Calculated properties

Compound & Space group & Method & States at the Fermi level [per eV per atom] \\
\hline
CsCeCoS$_3$ (cesium cerium cobalt sulfide) & Cmcm & r2SCAN+rVV10 & 0.36 \\
KMnTc$_2$O$_8$ (potassium manganese technetium oxide) & P$\bar{3}$m1 & r²SCAN & 0.42 \\